First-principles data

LAK on r2SCAN geometries gives Se-doped β-Ga2O3 (C2/m, 1.11% of O sites substituted, 6.3×10²⁰ cm⁻³) (neutral dopant array, 3 Ga nearest neighbours (1 tetrahedral), unrelaxed cell (undoped r2SCAN lattice), SOC off) (remark: not checked against measurements) a calculated band centre of the Se p gap band above the VBM of 0.65 eV, a calculated minimum energy of the Se p in-gap band above the VBM of 0.54 eV, a calculated top of the Se p level in the gap, above the valence band edge of 0.75 eV, an occupation of the in-gap Se p state of 100 % and a projected weight on Se of the Se p-orbital gap state of 35 %.